First-principles data

Compound & Case & Method & Remark & Relaxed final depth of the retained O beneath the highest host atom (above = negative) [Å] & Number of bonds of the slab remaining broken among retained atoms, after relaxation & Newly formed bond count in the slab among the atoms that remain, after relaxation \\
\hline
rearranged form of amorphous SiO2 with F & one impact of a neutral 5 eV O atom, incident along the normal, aimed at a point 0.1 Å from the highest Si atom, on a line that passes 0.89 Å from F 0.8 Å above the top and 0.10 Å from Si 0.4 Å below the top, slab at 0 K & r²SCAN molecular dynamics & not checked against measurements; one trajectory, not a mean; a learned potential made the glass & -0.4 & 1 & 0.00 \\